Task: estimate the DFT (r2SCAN) result for Co2PdFe9 (space group P4/mmm).
Answer: net magnetic moment μ 2.41 μ_B/atom

Q: What does DFT (r2SCAN) give for RhNi3Cu4 (space group I4/mmm)?
A: The net magnetic moment μ is 0.27 μ_B/atom.

Q: What does LDA+U give for MnGeBr4 (space group C2/m)?
A: The net magnetic moment μ is 0.83 μ_B/atom.

Q: What does r2SCAN0 give for Rb2NaCrI6 (space group P-3m1)?
A: The net magnetic moment μ is 0.30 μ_B/atom.

Q: What does DFT (r2SCAN) give for Li2MnCl4 (space group I-42m) (+1.6% biaxial strain in the (001) plane)?
A: The net magnetic moment μ is 0.71 μ_B/atom.

Q: What does PBEsol+U give for CrGaF6 (space group P-3)?
A: The net magnetic moment μ is 0.37 μ_B/atom.

Q: What does DFT (r2SCAN) give for Ca4TiRuO8 (space group Cmmm)?
A: The net magnetic moment μ is 0.14 μ_B/atom.

Q: What does DFT (PBEsol) give for Ba6FeCoC8 (space group P-1)?
A: The net magnetic moment μ is 0.07 μ_B/atom.

Task: estimate the DFT (r2SCAN) result for Ba3SrRh2O9 (space group P-3m1).
Answer: net magnetic moment μ 0.27 μ_B/atom

Task: estimate the DFT (r2SCAN) result for Ca2CrVO6 (space group C2/m).
Answer: net magnetic moment μ 0.30 μ_B/atom

Q: What does rVV10 give for Fe3CoPt2 (space group C2/m)?
A: The net magnetic moment μ is 1.68 μ_B/atom.

Q: What does OFR2 give for LaCo2 (space group Fd-3m) (spins ferromagnetic) (remark: doubtful)?
A: The net magnetic moment μ is 0.40 μ_B/atom.